Formula & Space group & Functional & Result \\
\hline
Na2Ba3(CN2)4 & P21/c & DFT-r2SCAN & mean net atomic charge of Na from Bader analysis 0.88 e; mean net atomic charge of Ba from Bader analysis 1.58 e; mean net atomic charge of C from Bader analysis 1.61 e; mean net atomic charge of N from Bader analysis -1.62 e \\
TaFeAs & F-43m & DFT-r2SCAN & mean net atomic charge of Ta from Bader analysis 1.30 e; mean net atomic charge of Fe from Bader analysis -0.54 e; mean net atomic charge of As from Bader analysis -0.76 e \\
SrPdNpSe3 & P21/m & r²SCAN+rVV10 & mean net atomic charge of Sr from Bader analysis 1.51 e; mean net atomic charge of Pd from Bader analysis -0.12 e; mean net atomic charge of Np from Bader analysis 1.80 e; mean net atomic charge of Se from Bader analysis -1.06 e \\
Mo2NiRh & Pmmn & DFT-r2SCAN & mean net atomic charge of Mo from Bader analysis 0.57 e; mean net atomic charge of Ni from Bader analysis -0.37 e; mean net atomic charge of Rh from Bader analysis -0.77 e \\
TiMoGe4 & C2/m & DFT-r2SCAN & mean net atomic charge of Ti from Bader analysis 1.29 e; mean net atomic charge of Mo from Bader analysis 0.35 e; mean net atomic charge of Ge from Bader analysis -0.41 e \\
Mg8Ga3 & P-1 & DFT-r2SCAN & mean net atomic charge of Mg from Bader analysis 1.38 e; mean net atomic charge of Ga from Bader analysis -3.69 e \\
PbFCl-type praseodymium oxychloride & P4/nmm & DFT-r2SCAN & mean net atomic charge of Pr from Bader analysis 2.19 e; mean net atomic charge of O from Bader analysis -1.39 e; mean net atomic charge of Cl from Bader analysis -0.80 e \\
BaIr & P63/mmc & DFT-r2SCAN & mean net atomic charge of Ba from Bader analysis 1.19 e; mean net atomic charge of Ir from Bader analysis -1.19 e \\
Ti3ZnGa2 & P4/mmm & DFT-r2SCAN & mean net atomic charge of Ti from Bader analysis 0.99 e; mean net atomic charge of Zn from Bader analysis -0.98 e; mean net atomic charge of Ga from Bader analysis -0.99 e \\
LaLuNi2Al4 & Amm2 & DFT-r2SCAN & mean net atomic charge of La from Bader analysis 1.27 e; mean net atomic charge of Lu from Bader analysis 1.52 e; mean net atomic charge of Ni from Bader analysis -3.02 e; mean net atomic charge of Al from Bader analysis 0.81 e \\
Cs3MgH5 & I4/mcm & DFT-r2SCAN & mean net atomic charge of Cs from Bader analysis 0.78 e; mean net atomic charge of Mg from Bader analysis 1.60 e; mean net atomic charge of H from Bader analysis -0.79 e \\
Zr2TiV & Fm-3m & DFT-r2SCAN & mean net atomic charge of Zr from Bader analysis 0.45 e; mean net atomic charge of Ti from Bader analysis 0.10 e; mean net atomic charge of V from Bader analysis -0.99 e \\